Computed values

PBEsol run on CsKH2O2 (space group P1) (remark: doubtful: the cell and its end members may not have kept one structure) finished: formation energy referenced to the Cmc21 phases of CsHO and KHO = 22.63 meV/atom